Calculated properties

Ti₃AlC(001)/m-HfO₂(001)/Ti₃AlC(001) stack, model's 2 Al atoms bonded to eight Ti in the electrode in a stack / PBEsol on r2SCAN geometries (remark: atoms' shifts narrowly missed their lab check; one small model of the interface; the stack's own moments are left out; the frozen core made Al's shifts 12% off in test molecules) / mean Al 2p binding energy minus its electrode-interior mean in the initial-state picture: -0.31 eV / minimum initial-state ΔEB(Al 2p) relative to the mean EB inside the electrode: -0.32 eV / max. initial-state Al 2p BE shift vs. the mean BE inside the electrode: -0.30 eV
a-Al₂O₃ between two TiN(001) contacts, model's 7 Al atoms bonded to six O in the amorphous Al2O3 in a stack / PBEsol on r2SCAN geometries (remark: atoms' shifts narrowly missed their lab check; one small model of the interface; the stack has a lower, rebuilt form; the shift's zero is unsure by a few tenths of an eV; the frozen core made Al's shifts 12% off in test molecules) / mean initial-state ΔEB(Al 2p) relative to the mean EB at 3–5.5 Å from the metal in amorphous Al₂O₃: 0.03 eV / minimum initial-state contribution to the Al 2p binding-energy shift, measured from the mean line 3 to 5.5 Å into the amorphous Al₂O₃ from the metal: -0.44 eV / highest aluminum 2p core-level binding-energy shift (initial state) from the average over the amorphous Al₂O₃ region 3 to 5.5 Å from the metal: 0.41 eV